reaction Mo((CH3)3CN)2(N(CH3)2)2* → Mo((CH3)3CN)2(N(CH3)2)* + N(CH3)2* on Si-terminated tetragonal MoSi2(112) precovered with 4.8 Cl per nm², 1.65 nm² cell | harmonic transition-state theory on optB88-vdW//rev-vdW-DF2 (remark: the same calculation in rev-vdW-DF2 missed its lab check on clean surfaces' barriers; the surface itself rearranges; the layer rearranges into a higher form than its reference, and a lower one may exist; any barrier to entering the layer is left out; may be too fast, as any rise to the separated fragments isn't counted) | log10 of the reaction probability per collision from the gas (300 °C, if the layer doesn't block it) -6.5
the reaction MoOCl4* → MoCl4* + O* on Mo(110) precovered with 5.3 CO per nm², 1.12 nm² cell | harmonic transition-state theory on optB88-vdW//rev-vdW-DF2 (remark: the same calculation in rev-vdW-DF2 missed its lab check on clean surfaces' barriers; the saddle has no imaginary mode on a rigid slab; the layer rearranges into a higher form than its reference, and a lower one may exist; any barrier to entering the layer is left out; may be too fast, as any rise to the separated fragments isn't counted; further bonds break past the saddle) | log10 of the reaction probability per collision from the gas (300 °C, if the layer doesn't block it) 0.0
decomposition of surface-bound HCOOH to surface-bound COOH and H on Rh(111) with 9.9 coadsorbed F atoms per nm², 1.01 nm² cell | harmonic transition-state theory on rev-vdW-DF2 (remark: this method missed its lab check on clean surfaces' barriers; the barrier may be too high, as the path starts above the reactants' lowest state; any barrier to entering the layer is left out) | log10 of the reaction probability per collision from the gas (300 °C, if the layer doesn't block it) -1.3
the reaction Ru(acac)2(CO)2* → Ru(acac)(CO)2* + acac* on Ru(10-15) precovered with 8.9 H per nm², 1.69 nm² cell, acac: acetylacetonate | harmonic transition-state theory on r2SCAN+rVV10//rev-vdW-DF2 (remark: the same calculation in rev-vdW-DF2 missed its lab check on clean surfaces' barriers; the barrier may be too high, as the path starts above the reactants' lowest state; any barrier to entering the layer is left out; DFT didn't follow the whole path; may be too fast, as any rise to the separated fragments isn't counted) | log10 of the reaction probability per collision from the gas (300 °C, if the layer doesn't block it) 0.0
reaction Ru(C6H6)(chd)* → Ru(cyclo[CH2CHCHCHCHCH])(C6H6)* + H* on Al-terminated RuAl(100) precovered with 6.2 CH3 per nm², 1.61 nm² cell, chd: 1,3-cyclohexadiene | harmonic transition-state theory on r2SCAN+rVV10//rev-vdW-DF2 (remark: the same calculation in rev-vdW-DF2 missed its lab check on clean surfaces' barriers; any barrier to entering the layer is left out; may be too fast, as any rise to the separated fragments isn't counted) | log10 of the reaction probability per collision from the gas (300 °C, if the layer doesn't block it) -4.7
decomposition of surface-bound IrCl3 to surface-bound IrCl2 and Cl on Ir(111) with 15.5 coadsorbed Zn atoms per nm², 1.03 nm² cell | harmonic transition-state theory on rev-vdW-DF2 (remark: this method missed its lab check on clean surfaces' barriers; may be too fast, as any rise to the separated fragments isn't counted) | log10 of the reaction probability per collision from the gas (300 °C) 0.0